When the reaction SiCl(CH3)3* → SiCl(CH3)2* + CH3* on Mo(110) is calculated with harmonic transition-state theory on optB88-vdW//rev-vdW-DF2 (remark: the same calculation in rev-vdW-DF2 missed its lab check on barriers; the path may rise further; only an estimate, as no saddle converged; a reactant or product has no intact minimum; further bonds break past the saddle), the decadic logarithm of the forward rate coefficient in s⁻¹ at 200 °C is 6.8, the decadic logarithm of the forward rate coefficient in s⁻¹ at 300 °C is 7.6, the decadic logarithm of the forward rate coefficient in s⁻¹ at 400 °C is 8.2 and the reactive sticking coefficient at 300 °C (log10) is -1.9.
We ran harmonic transition-state theory on RPBE//rev-vdW-DF2 on the transfer of a 1,3-cyclohexadiene ligand from adsorbed RuO(chd) to the Ru(10-11) surface to leave adsorbed RuO (chd: 1,3-cyclohexadiene) (remark: the path may rise further; only an estimate, as no saddle converged) and found that its decadic logarithm of the forward rate coefficient in s⁻¹ at 200 °C is 4.2, its decadic logarithm of the forward rate coefficient in s⁻¹ at 300 °C is 5.8, its decadic logarithm of the forward rate coefficient in s⁻¹ at 400 °C is 6.8 and its 300 °C reverse rate constant per site at unit coverages, log10(k/s⁻¹) is 7.3.